Simulation summary

melt-quenched amorphous (Ga2O3)0.281(SnO2)0.561(In2O3)0.158 by r²SCAN (remark: a learned potential made the glass) => static dielectric constant 13.8
melt-quenched amorphous (In2O3)0.575(SiO2)0.189(GeO2)0.157(HfO2)0.079 by r²SCAN (remark: a learned potential made the glass) => static dielectric constant 14.0
amorphous Al59Hf41 oxide by r2SCAN+rVV10 (remark: a learned potential made the glass) => density 6.307 g/cm³, Young's modulus 166 GPa, mean coordination of the cations 5.42, mean bond length 1.959 Å, formation energy -3.44 eV/atom
melt-quenched amorphous Ge18Si13As27Se42 (at.%) by HSE06 (remark: a learned potential made the glass) => calculated gap without tail states 2.05 eV
melt-quenched amorphous (Al2O3)0.399(CaO)0.601 by r2SCAN with HSE06's shift (remark: a learned potential made the glass) => calculated Tauc gap 5.41 eV, refractive index at 633 nm 1.700
melt-quenched amorphous Hf0.56Al0.3Y0.14O1.251N0.353 by r²SCAN (remark: a learned potential made the glass) => static dielectric constant 16.5
melt-quenched amorphous (HfO2)0.46(MgO)0.36(ZrO2)0.18 by r2SCAN+rVV10 (remark: a learned potential made the glass) => density 6.963 g/cm³, Young's modulus 141 GPa, mean coordination of the cations 5.87, mean bond length 2.090 Å, formation energy -3.49 eV/atom
melt-quenched amorphous Si0.8B0.2O1.072N0.552 by r2SCAN+rVV10 (remark: a learned potential made the glass) => density 2.346 g/cm³, Young's modulus 103 GPa, mean coordination of the cations 3.76, mean bond length 1.628 Å, formation energy -2.14 eV/atom